Simulation summary

compound & symmetry & case & method & average outward breathing displacement of the defect's nearest neighbours [Å] & maximum change in position of a host atom [Å] \\
\hline
Mg₃RhAg & Cmcm, #63 & neutral vacant rhodium site, 30-atom cell & r²SCAN & 0.028 & 0.081 \\
La₅Rh₂Au & Fmmm, #69 & neutral vacant rhodium site (site 1 of 2), 32-atom cell & r²SCAN & 0.073 & 0.192 \\